Computed values

Compound  Symmetry  Case  Method  Remark  Result
amorphous HfO2 surface bearing 6.7 OH groups per nm²  -  reaction Ru(chd)(CO)3 → Ru(chd)(CO)2* + CO (Ru(chd)(CO)3 = tricarbonyl(1,3-cyclohexadiene)ruthenium), 1.19 nm² cell  HSE06-D3(BJ)//r2SCAN+rVV10  r2SCAN+rVV10 missed its lab check on barriers; one patch of a glass that a learned potential made  activation barrier from the adsorbed state 1.64 eV; energy of the transition state with respect to the separated reactants 0.38 eV
InGaZnO4 (amorphous, low density, 5.53 g/cm³)  -  O atom (bonded to 1 In, 1 Ga and 1 Zn; 3.77 Å from the defect) at an O vacancy holding one H (charge +1; as H on metal; the missing O was bonded to 2 In, 1 Ga and 1 Zn; nearest metals Ga at 1.7 Å, Zn at 2.0 Å, In at 2.6 Å, In at 2.9 Å and Ga at 3.2 Å)  HSE06 on r2SCAN geometries  such values missed their lab check; a learned potential made the glass  nuclear quadrupole coupling constant C_Q of ¹⁷O 6.14 MHz
H2S on OH/H-terminated Si(100)-(2×1), one of each per dimer, with the OH groups all on one side of the dimer row  -  coverage 0.85 per nm², intact  RPBE-D3//r2SCAN+rVV10  not checked against measurements  adsorption energy E_ads (negative = exothermic) -0.39 eV
Al3Zr  I4/mmm  Zr vacancy, D023 structure  RPBE + dilute-defect thermodynamics  not checked against measurements  effective E_f of the defect in stoichiometric material at low T 1.42 eV
amorphous-phase Si4O5N2  -  reaction Si-O + HF → Si-F + H-O of one molecule with one Si-O bond, at one 1.64 Å bond picked for a low transition state, with the attacked Si bonded to 3 O and 1 N, and the leaving O to 2 Si at an angle of 125° to the bond  r2SCAN+rVV10  a learned potential made the glass  zero-point shift in the energy of the molecular precursor state at the bond (free gas and empty glass as reference) 0.07 eV
O_Al in CoAl(110) (Al/Co-terminated, site depth 2.1 Å)  -  O relaxes off the site  rev-vdW-DF2  -  height of the oxygen atom over the uppermost atoms of the pristine surface -1.03 Å; Δr(O) relative to the lattice site 1.55 Å; d_min(O–Al) 1.85 Å; d_min(O–Co) 1.88 Å; q_Bader(O) -1.25 e; max. host atom displacement 0.49 Å
MgCp2 adsorbed on bare Mo(110)  -  coverage 0.89 per nm², intact  rev-vdW-DF2  the same calculation in r2SCAN+rVV10 missed its lab check; partly dissociated, with a bond stretched by over 18%  adsorption energy E_ads (negative = exothermic) -2.62 eV
wurtzite gallium mononitride  P6_3mc, #186  O interstitial (O_i), charge -2  r2SCAN  -  shortest O–Ga distance around O (×3) 1.89 Å; O–Ga stretching force constant for the 3 nearest Ga neighbors 9.6 eV/Å²; shortest O–N distance around O (×3) 2.37 Å; O–N stretching force constant for the 3 nearest N neighbors 8.1 eV/Å²; d(O–Ga) for the 4th–6th nearest Ga atoms 2.49 Å; radial spring constant between oxygen and the 4th to 6th closest gallium atoms -1.8 eV/Å²
HCHO adsorbate on the Co/Si-terminated CoSi2(110) facet  -  -  rev-vdW-DF2  -  adsorption zero-point energy difference, adsorbed minus free state 0.1 eV; Bader net charge Q_ads -1.37 e; adsorption-induced work function change at a coverage of one adsorbate per 1.21 nm² -0.07 eV; largest harmonic frequency of the adsorbed species 2955 1/cm
C6H9NO6(aq)  -  singlet, protonated at amine N and carboxyl O ×2; ligand, in any protonation state: nitrilotriacetate  ωB97M-V/SMD//B3LYP-D4 with 12 explicit outer waters  a structure keeps a stray imaginary mode  average total IAO charge on the outer-sphere water molecules 0.04 e
Ru  P63/mmc  jump of one solute Zr atom into a neighboring Ru vacancy, 2.64 Å jump with fractional vector 0.33, 0.67, 0.5  PBEsol + a wind-force scattering model  the same calculation in r2SCAN missed its lab check; its sign is often wrong in transition metals  electron-wind parameter K = ρZ_wind for I ∥ jump vector, counted negative when the wind drives the atom along the electron flow 75 μΩ cm
coherent Hf/TaC(100) film-substrate system, with Hf strained to the bare substrate  -  3 monolayers  r2SCAN+rVV10  -  surface work function 4.20 eV; shortest interfacial bond length to substrate C 2.26 Å; Bader charge per atom in the first layer 0.44 e; layer-resolved Hirshfeld spin moment per atom of the top layer, absolute value 0.53 Bohr magnetons; d-band center (εd) of the topmost layer relative to EF 1.75 eV
clean InN(10-10)  -  neutral C atom on N's site, 1.61 nm² cell  r2SCAN+rVV10  -  Bader charge of the C atom (in the top atomic layer) -1.13 e; Bader charge of the C atom (in the second atomic layer) -1.38 e; Bader charge of the C atom (in the third atomic layer) -1.37 e; Bader charge of the C atom (in the fourth atomic layer) -1.40 e; Bader charge of the C atom (in the sixth atomic layer) -1.37 e
β-trisilicon tetranitride  -  P on the Si site complexed with P on the Si site (PSi–PSi), charge -1, spin 1/2, about C1 symmetry, nucleus: N with 3 Si at 1.72 to 1.74 Å, 3.04 Å from the atom with the most spin  r2SCAN on HSE06 geometries  this charge is never the stable one  CQ(¹⁴N) -2.43 MHz; Voronoi spin population of the atom 0.043 electrons
O-vacancy defect near the interface of an amorphous SiO2 film on amorphous InGaZnO4 (model #2)  -  1.7 Å into the amorphous SiO2 from interface 1  HISS  one site in one model; a metastable level in HSE06; a nearby site is lower; a lower state of another sort isn't counted; includes a wider rearrangement of the stack; the same calculation in HSE06 missed its lab check  thermodynamic transition level ε(+2/+1) relative to the valence band maximum of amorphous InGaZnO4 3.13 eV; thermodynamic transition level ε(+1/0) relative to the valence band maximum of amorphous InGaZnO4 2.62 eV
hydroxylated α-Al2O3(0001) surface with 15.3 bridging OH groups per nm²  -  band of the O-H stretch of OH bonded to two Al (the lower in wavenumber of 2 such; one mode per cell) at the reacting site before the step O-H* + O-HfCl3* → (O)2HfCl2* + HCl (earlier: HfCl4 binds at O-H and loses Cl as HCl), 1.4 nm² cell  r2SCAN+rVV10  such values missed their lab check in r2SCAN+rVV10  harmonic vibrational frequency 3789 1/cm; anharmonic frequency (Morse estimate) 3601 1/cm; harmonic band position after H → D exchange 2756 1/cm